Simulation summary

When a surface Zr atom (bonded to 6 O, and to I of the adsorbate; 1.5 Å below the adsorbate-free surface's top heavy atom) beside intact adsorbed SiH2I2 on hydroxylated monoclinic ZrO2(-111), with 4.5 bridging OH per nm² (coverage 0.75 per nm²) is calculated with PBEsol ΔSCF on r2SCAN+rVV10 geometries (remark: its lab check passed, but had no case like this; its calibration, in a metal, may not carry over; at best metastable, as a reacted form is lower; a bond of the surface opens; less sure for a transition metal in a compound), the Zr 3d5/2 core ionization energy (relative to the vacuum level of the surface with no adsorbate, calibrated using one experimental peak) is 185.84 eV.